Computed values

Calculations on an F atom (bonded to 3 Cu of the surface; one of 2 alike) of reacted F2 (split into 2 × F (on Cu)) on clean Cu(111) surface (adsorbed at a surface density of 1.14 × 10¹⁴ per cm²) with r2SCAN+rVV10 (remark: other products may be lower) yield a shortest bond length F-Cu (to the surface) of 2.00 Å, a longest bond length F-Cu (to the surface) of 2.16 Å and a height above the adsorbate-free surface's top heavy atom of 1.4 Å.